Computed values

## gas-phase ligand-exchange reaction MoF₆ + Al(CH₃)₃ → Mo(CH₃)F₅ + Al(CH₃)₂F
PBE0-D3(BJ)//ωB97X-D3(BJ) results
remark: not checked against measurements
enthalpy change from reactants to products at 298 K: -72.8 kJ/mol